Calculated properties

Zn3In2Se6 [R3], Li on Zn's site, in the growth that favours it most by r2SCAN+rVV10 with HSE06 band edges (remark: further charges may be stable) → formation energy with the Fermi level at midgap 0.45 eV